Simulation summary

According to DFT (r2SCAN), ZnIrTaO6 in #102 has an atomic volume of 11 A^3/atom. According to DFT (r2SCAN), Co2Pt in #63 has an atomic volume of 12 A^3/atom. According to DFT (r2SCAN), Sr2Ni2In in #15 has an atomic volume of 24 A^3/atom. At the r2SCAN+U level, Ag3NpCl7 in #8 shows an atomic volume of 29 A^3/atom. According to DFT (r2SCAN), SrRhAuGa2 in #129 has an atomic volume of 20 A^3/atom. At the r2SCAN+rVV10 level, Ac2BiI2 in #166 shows an atomic volume of 43 A^3/atom. According to r2SCAN+U, Sr3MnHf2O9 in #164 has an atomic volume of 13 A^3/atom. At the DFT (r2SCAN) level, lithium orthothiostannate in #62 shows an atomic volume of 20 A^3/atom.